DFT results

compound  symmetry  system  theory  near-Fermi-level density of states (DOS, window half-width ≈ 0.2 eV) [states/eV per atom]
HfSe3TeZr  P3m1, trigonal  -2.25% uniaxial strain parallel to [1-100]  PBEsol  0.195
MgPt6Si  P4/mmm, tetragonal  -  HSE03+SOC  0.507